formula & symmetry & case & method & remark & result \\
\hline
BaCu2ThTe4 & C2/m & element: Cu & PBEsol, harmonic & - & PBEsol rms displacement of Cu along one axis at 298 K 0.166 Å \\
cubic MoCr$_{2}$Co$_{2}$Be$_{18}$ & Fd$\bar{3}$m & - & DFT-r2SCAN & the magnetic order is undecided & net spin moment 0.21 μ_B/atom \\
orthorhombic Ta$_{3}$Nb$_{2}$Si$_{2}$B & Fmmm & - & DFT-PBE & - & net spin moment 0.00 μ_B/atom \\
tetragonal La$_{2}$CrO$_{6}$ & I$\bar{4}$2m & - & DFT-PBE & - & enthalpy of formation -2.80 eV/atom \\
orthorhombic RbNa$_{2}$AuO$_{2}$ & Pnnm & - & DFT-r2SCAN & - & enthalpy of formation -1.19 eV/atom \\
tetragonal Ta$_{4}$WC$_{5}$ & I4/m & - & DFT-PBE & - & enthalpy of formation -0.42 eV/atom \\
orthorhombic BaEr$_{2}$CoO$_{5}$ & Immm & - & r2SCAN+U & - & enthalpy of formation -3.19 eV/atom \\
tetragonal NaTa$_{2}$O$_{4}$Cl$_{3}$ & I4/mmm & - & r2SCAN+rVV10 & - & calculated density 5.02 g/cm3; energy above the convex hull of competing phases 89 meV per atom; cohesion energy 5.81 eV/atom \\
rhombohedral hafnium oxysulfide & R$\bar{3}$m & - & DFT-r2SCAN & - & enthalpy of formation -2.75 eV/atom \\
monoclinic chloryl fluoride & Cc & - & DFT-r2SCAN & - & calculated density 2.13 g/cm3; energy above the convex hull of competing phases 1 meV per atom; cohesion energy 2.22 eV/atom \\
orthorhombic BaAu$_{2}$Se$_{2}$ & Fmmm & - & DFT-r2SCAN & - & calculated density 8.55 g/cm3; energy above the convex hull of competing phases 52 meV per atom; cohesion energy 3.75 eV/atom \\
monoclinic CrVO$_{3}$ & P2$_{1}$/c & - & r2SCAN+U & - & largest atomic magnetic moment 2.39 μ_B; net magnetization 0.00 T; lowest energy among non-FM spin configurations, referenced to FM -29 meV per magnetic atom \\
monoclinic NbSeCl$_{3}$ & P2/c & - & r2SCAN+D4 & - & calculated band gap 1.05 eV \\
NiTi2S4 & C2/m & - & PBEsol+DMFT at 600 K with a fixed double counting & - & relative DMFT spectral weight of the magnetic ions at the poorer gap edge (taken as 0 for no gap or a gap set by a wide band) 0.0 % \\
trigonal MnReI$_{6}$ & P$\bar{3}$1m & - & r2SCAN+U+rVV10 & - & enthalpy of formation -0.32 eV/atom \\
tetragonal Li$_{2}$CrAs$_{2}$ & I$\bar{4}$2d & - & DFT-PBE & - & V/N 20.6 Å³/atom \\